DFT results

Crystal & Symmetry & Case & Functional & Remark & Result \\
\hline
wurtzite GaN & - & nearest-neighbor Ge_Ga–V_Ga pair, net spin moment: 1 μB for charge -1, 0 μB for charge -2 & r2SCAN & from an extrapolated curve; such barriers missed their lab check, and real ones can be far lower & classical hole capture barrier at charge -2 from the configuration coordinate diagram 1.29 eV \\
monoclinic ZrO2 & P2_1/c, monoclinic & Nb_Zr, net spin moment: 1 μB for charge 0, 2 μB for charge -1 & DD-r2SCAN & from an extrapolated curve; such barriers missed their lab check, and real ones can be far lower & height of the crossing point above the initial-state minimum in the configuration coordinate diagram, electron capture at q = 0 0.04 eV \\
tetragonal SrTiO3 & I4/mcm & Tc on Ti's site, net spin 3 μB at charge 0 and 2 μB at charge -1 & HSE06 & depends on the cell's size; may include a distortion of the host itself; such barriers missed their lab check, and real ones can be far lower & height of the crossing point above the initial-state minimum in the configuration coordinate diagram, electron capture at q = 0 0.12 eV \\
4H-SiC & - & nearest-neighbor Ti_Si–H_i pair, k-type Si site, M = 1 μB (q = 0), M = 0 μB (q = -1), metastable structure at q = 0 & HISS & one charge is never the lowest (negative U); a lower electronic state was found; one vibration describes it poorly; such barriers missed their lab check, and real ones can be far lower & height of the crossing point above the initial-state minimum in the configuration coordinate diagram, electron capture at q = 0 0.44 eV; non-radiative electron-capture barrier by Marcus theory, starting from charge state 0 0.01 eV \\
wurtzite ZnO & P63mc & Au on Zn's site, net spin 0 μB at charge +1 and 1 μB at charge 0 & r2SCAN & one vibration describes it poorly; from an extrapolated curve; such barriers missed their lab check, and real ones can be far lower & classical hole capture barrier at charge 0 from the configuration coordinate diagram 0.19 eV \\
hexagonal La2O3 & P-3m1 & Bi on La's site, net spin 0 μB at charge +2 and 1 μB at charge +1 & HISS & one charge is never the lowest (negative U); one vibration describes it poorly; the host also self-traps holes; such barriers missed their lab check, and real ones can be far lower & classical hole capture barrier at charge +1 from the configuration coordinate diagram 0.02 eV; Marcus barrier for hole capture in charge state +1 0.02 eV \\
wurtzite AlN & P63mc & Ge on Al's site next to a vacancy of N, net spin 1 μB at charge +1 and 0 μB at charge 0 & r2SCAN & such barriers missed their lab check, and real ones can be far lower & height of the crossing point above the initial-state minimum in the configuration coordinate diagram, electron capture at q = +1 0.49 eV; non-radiative electron-capture barrier by Marcus theory, starting from charge state +1 0.47 eV; classical hole capture barrier at charge 0 from the configuration coordinate diagram 1.78 eV; Marcus barrier for hole capture in charge state 0 1.38 eV \\
cubic Y2O3 & - & Bi_Y, Y site in a shell of 6 O, mean radius 2.28 Å, charge states +1 and 0 with net moments of 1 μB and 0 μB respectively & r2SCAN & one charge is never the lowest (negative U); such barriers missed their lab check, and real ones can be far lower & height of the crossing point above the initial-state minimum in the configuration coordinate diagram, electron capture at q = +1 1.78 eV; non-radiative electron-capture barrier by Marcus theory, starting from charge state +1 2.06 eV \\
alpha-quartz SiO2 & P3_221, trigonal & nearest-neighbor V_Si–H_i pair, total magnetization (μB): 1 for q = -2, 0 for q = -3, metastable minimum for q = -2 & HISS & one charge is never the lowest (negative U); an unsure charge correction; from an extrapolated curve; such barriers missed their lab check, and real ones can be far lower & classical hole capture barrier at charge -3 from the configuration coordinate diagram 2.31 eV \\
h-BN & - & V_N, net spin moment: 1 μB for charge 0, 0 μB for charge -1 & DD-r2SCAN & such barriers missed their lab check, and real ones can be far lower & height of the crossing point above the initial-state minimum in the configuration coordinate diagram, electron capture at q = 0 0.66 eV; non-radiative electron-capture barrier by Marcus theory, starting from charge state 0 0.22 eV \\
ordered Hf0.5Zr0.5O2 & Pc, monoclinic & Ge_Hf, net spin moment: 1 μB for charge -1, 0 μB for charge -2 & HSE06 & one charge is never the lowest (negative U); such barriers missed their lab check, and real ones can be far lower & height of the crossing point above the initial-state minimum in the configuration coordinate diagram, electron capture at q = -1 0.15 eV; non-radiative electron-capture barrier by Marcus theory, starting from charge state -1 0.11 eV \\
rutile SnO2 & P42/mnm & Tc on Sn's site, net spin 2 μB at charge +1 and 3 μB at charge 0 & r2SCAN & such barriers missed their lab check, and real ones can be far lower & height of the crossing point above the initial-state minimum in the configuration coordinate diagram, electron capture at q = +1 0.00 eV; non-radiative electron-capture barrier by Marcus theory, starting from charge state +1 0.00 eV; classical hole capture barrier at charge 0 from the configuration coordinate diagram 0.02 eV; Marcus barrier for hole capture in charge state 0 0.02 eV \\
Si-I & - & nearest-neighbor B_Si–Cr_i pair, net spin moment: 4 μB for charge +1, 5 μB for charge 0 & HISS & from an extrapolated curve; such barriers missed their lab check, and real ones can be far lower & classical hole capture barrier at charge 0 from the configuration coordinate diagram 0.24 eV \\
β-Si3N4 & P6_3/m, hexagonal & nearest-neighbor O_N–V_N pair, 3-fold Si-coordinated N site (mean distance 1.73 Å) and 3-fold Si-coordinated N site (mean distance 1.74 Å), total magnetic moment 0 μB for q = +2 and 1 μB for q = +1, metastable configuration for q = +1 & HSE06 & one charge is never the lowest (negative U); the pair isn't bound at some charges; from an extrapolated curve; such barriers missed their lab check, and real ones can be far lower & height of the crossing point above the initial-state minimum in the configuration coordinate diagram, electron capture at q = +2 1.11 eV \\
monoclinic HfO2 & P21/c & In on Hf's site next to interstitial H, net spin 1 μB at charge +1 and 0 μB at charge 0 & HISS & the host also self-traps holes; from an extrapolated curve; such barriers missed their lab check, and real ones can be far lower & classical hole capture barrier at charge 0 from the configuration coordinate diagram 0.06 eV; Marcus barrier for hole capture in charge state 0 0.07 eV \\
α-quartz GeO2 & P3_121, trigonal & V_Ge, total magnetization (μB): 0 for q = 0, 1 for q = -1, metastable minimum for q = 0 & HSE06 & a lower electronic state was found; it has rearranged away from the named sites; one charge is never the lowest (negative U); one vibration describes it poorly; such barriers missed their lab check, and real ones can be far lower & classical hole capture barrier at charge -1 from the configuration coordinate diagram 0.08 eV \\
monoclinic ZnGaInO4 & P2/m, monoclinic & nearest-neighbor Mg_Zn–V_In pair, cations ordered, In site, first shell of 6 O with mean distance 2.19 Å, m_tot = 2 μB at q = -1 and 1 μB at q = -2 & HISS & the same atoms are lower as another defect; such barriers missed their lab check, and real ones can be far lower & height of the crossing point above the initial-state minimum in the configuration coordinate diagram, electron capture at q = -1 0.12 eV; non-radiative electron-capture barrier by Marcus theory, starting from charge state -1 0.14 eV; Marcus barrier for hole capture in charge state -2 0.05 eV \\
bixbyite In2O3 & - & N_O, net spin moment: 1 μB for charge 0, 0 μB for charge -1 & HISS & such barriers missed their lab check, and real ones can be far lower & height of the crossing point above the initial-state minimum in the configuration coordinate diagram, electron capture at q = 0 0.02 eV; non-radiative electron-capture barrier by Marcus theory, starting from charge state 0 0.01 eV \\
beta-Ga2O3 & C2/m, monoclinic & nearest-neighbor Mg_Ga–V_Ga pair, 4-fold O-coordinated Ga site (mean distance 1.84 Å) and 6-fold O-coordinated Ga site (mean distance 2.00 Å), total magnetic moment 2 μB for q = -2 and 1 μB for q = -3, metastable configuration for q = -2 & HSE06 & the pair isn't bound at some charges; an unsure charge correction; the carrier changes its orbital on the way; its two charges lie on unlike sites; from an extrapolated curve; such barriers missed their lab check, and real ones can be far lower & height of the crossing point above the initial-state minimum in the configuration coordinate diagram, electron capture at q = -2 0.12 eV \\
anatase TiO2 & I4_1/amd, tetragonal & N_O, total magnetization (μB): 2 for q = +3, 1 for q = +2, metastable minimum for q = +3 & HISS & one charge is never the lowest (negative U); a lower electronic state was found; one vibration describes it poorly; the host also self-traps holes; such barriers missed their lab check, and real ones can be far lower & classical hole capture barrier at charge +2 from the configuration coordinate diagram 0.00 eV; Marcus barrier for hole capture in charge state +2 0.00 eV \\
cuprite (Cu2O) & - & H_i, total magnetization (μB): 0 for q = +1, 1 for q = 0, metastable minimum for q = +1 & r2SCAN & from an extrapolated curve; such barriers missed their lab check, and real ones can be far lower & height of the crossing point above the initial-state minimum in the configuration coordinate diagram, electron capture at q = +1 1.31 eV \\
sinoite (Si2N2O) & - & Ti_Si, total magnetization (μB): 2 for q = -2, 1 for q = -3, metastable minimum for q = -2 & HISS & one charge is never the lowest (negative U); such barriers missed their lab check, and real ones can be far lower & height of the crossing point above the initial-state minimum in the configuration coordinate diagram, electron capture at q = -2 0.45 eV; non-radiative electron-capture barrier by Marcus theory, starting from charge state -2 0.55 eV; Marcus barrier for hole capture in charge state -3 1.94 eV \\
hafnon (HfSiO4) & - & Mn_Hf, net spin moment: 3 μB for charge 0, 4 μB for charge -1 & DD-r2SCAN & from an extrapolated curve; such barriers missed their lab check, and real ones can be far lower & classical hole capture barrier at charge -1 from the configuration coordinate diagram 0.07 eV \\
sapphire (Al2O3) & - & Pt_i, net spin moment: 0 μB for charge +4, 1 μB for charge +3 & HISS & the same atoms are lower as another defect; an unsure charge correction; such barriers missed their lab check, and real ones can be far lower & classical hole capture barrier at charge +3 from the configuration coordinate diagram 0.13 eV; Marcus barrier for hole capture in charge state +3 0.10 eV \\